Within r2SCAN, Yb6RuO12 (R-3) is found to have an Yb 5d partial density of states at the Fermi level per eV per Yb atom of 0.021, an Yb 4f partial density of states at the Fermi level per eV per Yb atom of 0.86, a Ru 4d partial density of states at the Fermi level per eV per Ru atom of 0.25 and an O 2p partial density of states at the Fermi level per eV per O atom of 0.27.

Sc2ZrRh5Ge2 (P4/mbm) was studied in r2SCAN, where its Sc 3d partial density of states at the Fermi level per eV per Sc atom equals 0.40, its Zr 4d partial density of states at the Fermi level per eV per Zr atom equals 0.26, its Rh 4d partial density of states at the Fermi level per eV per Rh atom equals 0.26, its Ge 4s partial density of states at the Fermi level per eV per Ge atom equals 0.032 and its Ge 4p partial density of states at the Fermi level per eV per Ge atom equals 0.22.

Within r2SCAN, AgInSn (P1) is found to have an Ag 4d partial density of states at the Fermi level per eV per Ag atom of 0.053, an In 5s partial density of states at the Fermi level per eV per In atom of 0.12, an In 5p partial density of states at the Fermi level per eV per In atom of 0.26, a Sn 5s partial density of states at the Fermi level per eV per Sn atom of 0.081 and a Sn 5p partial density of states at the Fermi level per eV per Sn atom of 0.39.

Cu3Ga4Se8 (P-4) was studied in r2SCAN, where its Cu 3d partial density of states at the Fermi level per eV per Cu atom equals 0.83, its Ga 4s partial density of states at the Fermi level per eV per Ga atom equals 0.006, its Ga 4p partial density of states at the Fermi level per eV per Ga atom equals 0.033 and its Se 4p partial density of states at the Fermi level per eV per Se atom equals 0.51.

Mg2IrAu (P4/mmm) was studied in r2SCAN, where its Ir 5d partial density of states at the Fermi level per eV per Ir atom equals 0.22 and its Au 5d partial density of states at the Fermi level per eV per Au atom equals 0.034.

HoCd2 (P6/mmm) was studied in r2SCAN, where its Ho 5d partial density of states at the Fermi level per eV per Ho atom equals 1.32 and its Cd 4d partial density of states at the Fermi level per eV per Cd atom equals 0.016.

Within r2SCAN, SrLaIr2Ge4 (Amm2) is found to have a Sr 4d partial density of states at the Fermi level per eV per Sr atom of 0.35, a La 5d partial density of states at the Fermi level per eV per La atom of 0.62, a La 4f partial density of states at the Fermi level per eV per La atom of 0.080, an Ir 5d partial density of states at the Fermi level per eV per Ir atom of 0.46, a Ge 4s partial density of states at the Fermi level per eV per Ge atom of 0.034 and a Ge 4p partial density of states at the Fermi level per eV per Ge atom of 0.33.

Within r2SCAN, Au4InBiSb2 (I4/mmm) is found to have a Sb 5p partial density of states at the Fermi level per eV per Sb atom of 0.67.